According to DFT-PBEsol, D022 HfGa3 in I4/mmm, tetragonal has a mean density of states in a window of roughly ±0.4 eV centred on EF of 0.276 states/eV per atom. At the MACE-MPA-0 (machine-learned potential) level, orthorhombic LaO2 in Amm2, orthorhombic shows an E_f of -3.03 eV per atom. At the DFT-r2SCAN level, orthorhombic Be2Cd5GaSe8 in I222, orthorhombic (widely separated impurity pair) shows a shortest Ga–Ga distance of 5.908 Å. At the SevenNet-0+D3(BJ) (machine-learned potential) level, RbK2Nb3O9 in P3m1 shows a transverse sound velocity vt of the polycrystalline aggregate of 2.481 km s⁻¹ and a Debye temperature from elastic wave velocities of 350.3 K.